Simulation summary

In4P2AsSb (P-4m2), Te substitutional on Sb (Te_Sb), 1 in 4 | HSE06 | calculated widest gap near the Fermi level: 0.408 eV | calculated gap between filled and empty levels: 0.000 eV